First-principles data

In5N2P2As (space group R3m) by AM05 → near-Fermi-level density of states (DOS, window half-width ≈ 0.2 eV) 0.087 states/eV per atom
ordered Sn0.5Ge0.5S0.75Se0.25 (space group Cm), +2% biaxial strain parallel to (001) by r2SCAN (remark: doubtful: it relaxed to a cell whose proportions differ from the given one's by over 8%) → V/N 24.9 Å3/atom
Ca2CdP2 (space group P3m1) by PBEsol (remark: doubtful) → static dielectric constant ε0 17.2
Pd3Au (space group I4/mmm), at 8 GPa by r2SCAN+SOC → calculated electronic band gap 0.00 eV
ZnNi2In (space group P63/mmc) by r2SCAN → electron-phonon resistivity at 300 K 8.5 μΩ·cm
DyTi2Co2 (space group I4/mmm), -0.75% uniaxial strain along [100] by PBEsol → V/N 16.2 Å3/atom
ordered In0.75Al0.25P0.75Sb0.25 (space group Cm) by PBEsol → V/N 26.0 Å3/atom
NiCoGa2 (space group P4/mmm) by PBEsol → V/N 11.7 Å3/atom